First-principles data

Ta2IrSe6 [C2/m] by r²SCAN+rVV10 -> unscreened free-carrier plasma energy ħω_p 2.13 eV, smallest eigenvalue of the unscreened plasma frequency tensor 0.47 eV, lowest bulk plasmon energy 20.90 eV, solar absorptance α_s (opaque) 66 %, visible light transmittance of a 10 nm film 48 %, hyperbolic spectral bandwidth Δ(ħω) 0.52 eV
Y6CoIn2 [Fm-3m] by r2SCAN -> absorption cross section per particle volume (C_abs/V) for a small sphere immersed in water, 400 to 700 nm 17 μm²/μm³, absorption cross section per particle volume (C_abs/V) for a small sphere immersed in water, 700 to 1350 nm 5.9 μm²/μm³
KHgI [P4/nmm] by r²SCAN + spin-orbit coupling -> r2SCAN band gap with spin-orbit coupling 0.96 eV
Y2Au3In5 [Cmc21] by r2SCAN -> ΔH_f -0.61 eV per atom
Fe3Ge [Pmmn] by r2SCAN -> DOS at the Fermi level 0.47 per eV per atom
MnTi5Se10 [P-1] by r2SCAN -> Ti–Se nearest-neighbor distance 2.51 Å, Mn–Se nearest-neighbor distance 2.63 Å
Rh4PdPt5 [P4/mmm] by r2SCAN -> N_4d(E_F) of Rh in states/(eV·Rh atom) 1.54, N_4d(E_F) of Pd in states/(eV·Pd atom) 0.86, N_5d(E_F) of Pt in states/(eV·Pt atom) 1.03
Sr4Sb3 [I-43d] by r²SCAN+rVV10 -> DOS at E_F with SOC 0.61 per eV per atom
CoWO3F2 [Cmcm] by r²SCAN+U -> shear modulus μ 46.9 GPa, Young's modulus 123 GPa, Poisson's ratio σ 0.31, mass per unit volume 6.15 g/cm^3, hydrostatic bulk modulus 102 GPa, universal elastic anisotropy index 1.8
UHfS4 [Imma] by r²SCAN+rVV10 -> Hf–S nearest-neighbor distance 2.55 Å, U–S nearest-neighbor distance 2.70 Å
BaPbBe2F8 [C2/m] by HSE06 -> calculated lowest direct bandgap 7.07 eV, calculated energy gap including spin-orbit interaction 6.46 eV, calculated min. direct gap (incl. SOC) 6.46 eV
AcRuSbO [P4/nmm] by r2SCAN -> cell volume per atom 21.5 Å³/atom
Heusler Co2VAl by r2SCAN -> Co–Al nearest-neighbor distance 2.48 Å, Co–V nearest-neighbor distance 2.48 Å
RbAuBr6 [P-1] by r²SCAN+rVV10 -> average Bader volume of Rb 28.1 Å3, average Bader volume of Au 22.4 Å3, average Bader volume of Br 34.8 Å3
Hf3NiRhAuAl3 [P-6] by r2SCAN -> number of 5d electrons per hafnium atom in filled states 3.0, E_F-referenced center of mass of the occupied Hf 5d partial DOS -2.80 eV, number of 3d electrons per nickel atom in filled states 8.9, E_F-referenced center of mass of the occupied Ni 3d partial DOS -2.53 eV, number of 4d electrons per rhodium atom in filled states 8.2, E_F-referenced center of mass of the occupied Rh 4d partial DOS -3.49 eV
YAlTeO6 [P-31c] by r2SCAN -> principal component of the electric field gradient at the yttrium site -4.33 ×10²¹ V/m², η of the EFG at Y 0.00, principal component of the electric field gradient at the aluminum site 0.43 ×10²¹ V/m², η of the EFG at Al 0.00, magnitude of e²qQ/h at the Al site 1.54 MHz, max. NQR freq. (Al) 0.463 MHz
indium orthovanadate (InVO4) [I41/amd] by r²SCAN shifted to the HSE06 gap -> static refractive index n(0) 2.12, high-frequency relative permittivity 4.48, n(589 nm) 2.18, static electronic birefringence 0.146, birefringence (λ = 589 nm) 0.159, Abbe's number 24
LiUTiSe4 [Imma] by r2SCAN -> magnetization M 0.43 Bohr magnetons per atom
PtSc7Br12 [R-3] by r²SCAN+rVV10 -> m* of holes parallel to the (001) plane 7.5 m₀, hole mass parallel to the c-axis 9.0 m₀
C10H10N4O2 [P-1] by r²SCAN+rVV10 shifted to the HSE06 gap -> static refractive index n(0) 1.89, high-frequency relative permittivity 3.58, n(589 nm) 2.02, static electronic birefringence 0.661, birefringence (λ = 589 nm) 0.877, optical absorption edge at 1 μm⁻¹ (direct transitions only) 3.22 eV
La2Rh3IrSn4 [P-4m2] by r2SCAN -> Rh–Sn nearest-neighbor distance 2.59 Å, Ir–Sn nearest-neighbor distance 2.64 Å, La–Sn nearest-neighbor distance 3.43 Å
Y4RhIr [C2/c], 193Ir Mössbauer spectrum by r2SCAN -> Ir isomer shift relative to Ir metal 2.54 mm/s
Ca2LaN [P4/nmm] by r²SCAN+rVV10 -> L* (CIELAB colour) 76, a* 1, CIELAB yellow-blue coordinate b* 41, C*_ab 41
HfPt2Ag [I4/mmm] by r2SCAN -> real permittivity ε′ at 633 nm 5.6, imaginary permittivity ε″ at 633 nm 25
Ba6Sn2Ge [P-62m] by r2SCAN -> calculated energy gap including spin-orbit interaction 0.00 eV
NaAg3Br4 [I-42m] by r²SCAN+rVV10 -> cell volume per atom 30.7 Å³/atom
SrYCuSe2S [Cmcm] by r2SCAN -> shear modulus μ 32.6 GPa, Young's modulus 82.3 GPa, Poisson's ratio σ 0.26, mass per unit volume 5.11 g/cm^3, hydrostatic bulk modulus 57.4 GPa, universal elastic anisotropy index 0.61
VPt3 [Pm-3m] by r2SCAN -> d ln M/d ln V 1.05, hydrostatic bulk modulus 249 GPa
V4Cr3Al [P4/mmm] by r2SCAN -> average Bader volume of V 11.9 Å3, average Bader volume of Cr 14.2 Å3, average Bader volume of Al 14.1 Å3
Sc2IrPdGa4 [Amm2] by r2SCAN -> Im ε_inter at ħω = 0.5 eV 59, Im ε_inter at ħω = 0.75 eV 27, Im ε_inter at ħω = 1 eV 23, Im ε_inter at ħω = 1.25 eV 23, Im ε_inter at ħω = 1.5 eV 25, Im ε_inter at ħω = 2 eV 16
AuRhTeO6 [P-31c] by r2SCAN -> cell volume per atom 11.9 Å³/atom
Ba3Sc2Sb4 [C2/m] by r²SCAN+rVV10 shifted to the HSE06 gap -> calculated blueshift of the absorption onset from the bandgap 0.30 eV, optical absorption edge at 10 μm⁻¹ (direct transitions only) 1.47 eV, direct absorption coefficient at 589 nm 21 per μm, ideal solar cell efficiency for a 0.5 μm thick absorber with direct absorption only 6.8 %